Calculated properties

When cubic Ba2CrO6Sb (Fm-3m) (under biaxial strain of -0.75% in the (111) plane) is calculated with PET-OMat-S (machine-learned potential), the energy relative to the unstrained cell is 1.508 meV/atom and the mean in-plane stress, positive in tension is -2.368 GPa.
When trigonal Ga3InPSb3 (P3m1) is calculated with HSE06, the lowest optical phonon at the zone centre (negative if imaginary) is 33.97 cm⁻¹.